Computed values

1. amorphous InGaZnO4 of low density (5.53 g/cm³), O atom (bonded to 3 In; 3.50 Å from the defect) at interstitial H (charge -1; as a hydroxyl; nearest metals Zn at 2.4 Å, Ga at 2.5 Å, In at 2.5 Å, In at 2.8 Å and Ga at 3.2 Å): HSE06 on r²SCAN geometries (remark: such values missed their lab check; a learned potential made the glass; metals trap two of the electrons, and in HSE06 such forms are almost never as stable as charge +1; includes a lasting rearrangement of the glass) ¹⁷O quadrupole coupling constant (C_Q) 5.36 MHz